When Al2PCl (Pmn2_1) is calculated with HSE06@PBE, the computed minimum direct band gap is 2.507 eV. Experiment gives bulk TiO2 (brookite, Pbca) a band gap of 3.0 eV. We ran rSCAN on the (010) facet of brookite (titanium dioxide) (film thickness 13.8 Å) and found that its computed minimum direct band gap is 2.672 eV. We ran DFT (PBEsol) on InAlPSb (11-20) (R3m) (film thickness 6.4 Å) and found that its computed minimum direct band gap is 0.417 eV. We ran DFT-LDA on the (11-20) surface of K2ClI (R-3m) (11.4 Å film) and found that its computed minimum direct band gap is 3.608 eV. When ordered Ga0.5Al0.5N (100) (Pmn2_1) (film thickness 7.9 Å) is calculated with DFT (PBE), the computed minimum direct band gap is 2.110 eV. When a (100)-oriented slab of LaZnSbO (ca. 8 Å thick, in the ordered crystal's own setting, outermost Sb sites occupied by As) is calculated with WC, the computed minimum direct band gap is 0.734 eV. We ran DFT (PBEsol) on the (11-20) surface of Cd2HgZn2S5 (R3m) (4.0 Å film) and found that its computed minimum direct band gap is 2.116 eV. When SnGe2Se3 (11-20) (P3m1) (film thickness 8.0 Å) is calculated with AM05, the computed minimum direct band gap is 0.868 eV.